a-HfO2 with OH coverage of 6.7 nm⁻², N atom (bonded to 2 C and Si) of intact adsorbed SiH2(NMe2)2, coverage 0.84 × 10¹⁴ cm⁻² by PBEsol ΔSCF on r²SCAN+rVV10 geometries (remark: not checked against measurements; one small patch, and a learned potential made the glass) => core-level N 1s binding-energy shift (relative to N bonded to 2 C and Si in gaseous SiH2(NMe2)2) -0.68 eV
GaN capped with Si3N4 on its polar surfaces, N atom (bonded to 3 Si at 1.71 to 1.76 Å; 3.6 Å from the defect's centre; 5.3 Å into the amorphous Si3N4 from the interface at the N face (000-1) of GaN) at an N vacancy (charge -1; 3.7 Å into the amorphous Si3N4 from the interface at the Ga face (0001) of GaN) in a stack by r²SCAN ΔSCF on HSE06 geometries (remark: atoms' shifts narrowly missed their lab check; one small model of the interface; includes a wider rearrangement of the stack; atoms move off their sites; a lower structure may be missing) => core-level N 1s binding-energy shift (relative to the same atom without the defect) -0.44 eV
pseudomorphic Al0.25Ga0.75N on GaN(0001), N atom (bonded to 1 Al at 1.89 Å and 3 Ga at 1.95 to 1.96 Å; 3.2 Å from the defect's centre; 1.0 Å into the Al0.25Ga0.75N from the interface at the Ga face (0001) of GaN) at an N vacancy (charge 0; spin moment 1 μB; 1.6 Å into the GaN from the interface at the Ga face (0001) of GaN) in a stack by HSE06 ΔSCF (remark: atoms' shifts narrowly missed their lab check; one small model of the interface; the alloy is an ordered stand-in; the mean of any spin-split line; includes this model's interface dipole) => core-level N 1s binding-energy shift (relative to the mean line inside the GaN without the defect) -0.20 eV
OH-terminated α-cristobalite SiO2(101) bearing 4.9 single Si–OH groups per square nanometer, N atom (in a molecule with no bond to the surface; bonded to 2 C and Mo; one of 4 alike) of intact adsorbed Mo(NMe2)4, coverage 0.61 × 10¹⁴ cm⁻² by r²SCAN ΔSCF on r²SCAN+rVV10 geometries (remark: not checked against measurements) => core-level N 1s binding-energy shift (relative to N bonded to 2 C and Mo in gaseous Mo(NMe2)4) 0.08 eV, initial-state part of the N 1s shift (relative to N bonded to 2 C and Mo in gaseous Mo(NMe2)4) 0.67 eV, final-state (screening) part of the N 1s shift (relative to N bonded to 2 C and Mo in gaseous Mo(NMe2)4) -0.59 eV